Gd(SH)₂Cl (P2₁/m), 155Gd Mössbauer spectrum by r²SCAN+rVV10 → isomer shift against a source in SmPd3 (Gd) 0.62 mm/s, quadrupole coupling (Gd) 1.75 mm/s, field gradient Vzz (Gd) 3.98 ×10²¹ V/m², field gradient's asymmetry (Gd) 0.90